diamond-cubic Ge (Fd-3m), Cu on Ge's site, at the measured lattice, charge -2, spin 1/2, about Cs symmetry, nucleus: Ge with 1 Cu at 2.35 Å and 3 Ge at 2.44 to 2.46 Å, with the most spin / PBEsol on HSE06 geometries (remark: probably depends on the cell's size; sensitive to the k-mesh; the isotropic part lacks core polarization) / ⁷³Ge isotropic HF parameter a -57.5 MHz / ⁷³Ge anisotropic hf coupling A_aniso (A∥ = A_iso + 2A_aniso) -6.10 MHz
CH2 adsorbed on Si-terminated NbSi2(10-12) precovered with 7.8 CH3 per nm², 1.53 nm² cell / RPBE//rev-vdW-DF2 (remark: the same calculation in rev-vdW-DF2 missed its lab check on clean surfaces; the surface itself rearranges; an adsorbed state may be short-lived; may include a further rebuilding of the surface) / formation energy relative to CH₄(g) and H₂(g) 1.71 eV / change in adsorbate binding energy from the clean surface (positive = weakened, negative = strengthened) 0.81 eV
adsorbed CH₃CH₂C on the Al/Cu-terminated (001) facet of the η2 phase of CuAl (lattice parameters a > c > b) / optB88-vdW//rev-vdW-DF2 (remark: the same calculation in rev-vdW-DF2 missed its lab check) / formation energy relative to CH₄(g) and H₂(g) 2.57 eV
m-HfO₂, sulfur-on-oxygen substitution adjacent to copper in an interstitial position, charge -1, on the O site with 3 Hf at 2.04 to 2.14 Å, atom: S with 4 Hf at 2.38 to 2.69 Å, 1 Cu at 2.49 Å and 7 O at 2.57 to 3.00 Å, part of the defect / DFT-r2SCAN / QTAIM atomic charge of S in the ground state -1.09 e
amorphous SiO2 with 4.1 OH per nm², C atom (in a molecule with no bond to the surface; bonded to 3 H and C) of intact adsorbed HNEtMe, coverage 0.69 per nm² / r2SCAN+rVV10 (remark: one small patch, and a learned potential made the glass; the surface is metastable, as it has a lower form; at best metastable, as a reacted form is lower) / C-H bond distance 1.09 angstrom / C–C bond length 1.51 angstrom / height above the topmost non-hydrogen atom of the adsorbate-free surface -1.8 angstrom
the aqueous cleavage of the Si-H bond of Si-H on the dimer of a nine-atom cage cut from Si(100) and capped with H (a cluster model of silicon) by F⁻ with NH4⁺, 3 further explicit waters, etchant at 1 mol/L, its parts already together, an alternative to the lowest path found, direct path with no adduct / r2SCAN-D4/SMD//B3LYP-D4 (remark: this method missed its lab check) / largest free energy barrier at 25 °C measured from the reactants or any preceding minimum 111.0 kJ mol⁻¹
2H-AlN, magnesium-on-aluminum substitution adjacent to an aluminum vacancy, N↑ − N↓ equivalent to 2 μB at q = -2 and 1 μB at q = -3 / HISS (remark: the pair isn't bound at some charges; such values missed their lab check) / PL band width W(0 K) for electron capture by the -2 state 0.60 eV / free-to-bound emission linewidth at 0 K (hole capture in charge state -3) 0.58 eV
alpha-GaN, boron-on-gallium substitution adjacent to a scandium-on-gallium substitution, charge state 0, Cs symmetry / RPBE at r2SCAN's lattice / mean separation of the defect's boron atom from 3 neighbouring nitrogen atoms 1.628 angstrom
wurtzite OZn, silver-on-zinc substitution adjacent to a zinc vacancy, ground-state structure at each charge state q / HSEsol (remark: not checked against measurements) / lowest principal value of the elastic dipole tensor for q = -1, E_F = E_VBM (positive = expansive) -4.9 eV / intermediate principal value of the elastic dipole tensor (positive = expansive) for charge state -1, Fermi level at the VBM 3.5 eV / largest principal value of the elastic dipole tensor in charge state -1 with the Fermi level at the VBM (positive for lattice expansion) 5.5 eV
Si_2O≡Si dangling bond near the Si(001)/HfSiO₄ interface, 0.7 Å into the Si from interface 1, the upper (001) face of Si against HfSiO4, total charge 0, reaction: Si-H + H′2 → Si-H′ + HH′ / r2SCAN+rVV10 (remark: one path at one site in one model; the products have a lower arrangement; the same calculation in HSE06 missed its lab check) / final-state energy minus the summed energies of the separate neutral passivated site and gas-phase H₂ molecule 0.27 eV
Ar solute at the (10-11)[1-210] symmetrical tilt grain boundary in hcp Ru, one impurity atom per 0.66 nm² / DFT-r2SCAN (remark: only its sign was checked against measurements) / Rice-Wang embrittlement energy per solute atom, signed negative for embrittlers and positive for cohesion enhancers, solute not redistributed after cleavage -6.69 eV / areal change in separation energy caused by the solute, with no solute rearrangement to other sites on the fracture surface -1.63 J m-2
Ni_i in amorphous Zn₂SiO₄, defect charge +2, E_F at mid-gap, mean over cells (lowest-energy site in each) / DD-PBE0 on r2SCAN geometries (remark: not checked against measurements; a learned potential made the glass) / E_sol vs. isolated Ni atom -5.07 eV
single adatom of Mn at a step of type A (square microfacet) on Cu(111) / transition-state theory on RPBE with r2SCAN+rVV10's prefactor (remark: the same calculation in r2SCAN+rVV10 missed its lab check on barriers) / single-path rate of adatom descent at the step via the hopping mechanism at 25 °C 16000 s⁻¹ / single-path rate of adatom descent at the step via the hopping mechanism at 100 °C 680000 s⁻¹ / single-path rate of adatom descent at the step via the hopping mechanism at 250 °C 4.8e+07 s⁻¹ / single-path rate of adatom descent at the step via the hopping mechanism at 400 °C 5.1e+08 s⁻¹
O₄SiZr (I4₁/amd), oxygen vacancy adjacent to hydrogen in an interstitial position, charge -2, spin 1/2, about C1 symmetry, nucleus: Zr with 1 H at 1.87 Å and 6 O at 2.23 to 2.66 Å, with the most spin / DD-PBE0 on HSE06 geometries (remark: hardly checked against measurements for such a metal; the orbital term is left out, and may be large; the isotropic part lacks core polarization) / anisotropic component (A∥ − A_iso)/2 of the ⁹¹Zr hyperfine tensor 12.7 MHz
CuAu-I AlAs₂Ga, nickel-on-gallium substitution, ordered alloy / r2SCAN with HSE06 band edges (remark: less sure for a partly filled d or f shell; this method missed its lab check) / ε(0/−1) − E_v 0.67 eV / E_c − ε(0/−1) 1.18 eV
model 3 of a 4H-SiC slab with SiO₂-covered polar surfaces, O atom (bonded to 2 Si at 1.64 to 1.66 Å with an angle of 135°; 2.6 Å from the defect's centre; 1.7 Å into the amorphous SiO2 from the interface at the C face (000-1) of 4H-SiC) at an O vacancy (charge 0; 1.7 Å into the amorphous SiO2 from the interface at the C face (000-1) of 4H-SiC) in a stack / r2SCAN ΔSCF on HSE06 geometries (remark: atoms' shifts narrowly missed their lab check; one small model of the interface) / XPS binding-energy shift of O 1s from the same atom's defect-free value -0.33 eV